[r2SCAN meta-GGA] hexagonal Pt3SrGe2 (space group P6_3/mmc): cell volume per atom = 19 Å3/atom
[r2SCAN meta-GGA] monoclinic Zn11CuCa (space group C2/m): hyperbolic window width = 0.00 eV, ⟨ε2^inter⟩ (800–2500 nm) = 53